First-principles data

* Sr<sub>2</sub>Sn<sub>4</sub>Sb<sub>3</sub>As [Cm]: optB88-vdW energy of mixing ΔE<sub>mix</sub> (reference states: SrSn<sub>2</sub>Sb<sub>2</sub> and SrSn<sub>2</sub>As<sub>2</sub>, both in space group R-3m) 7.582 meV atom⁻¹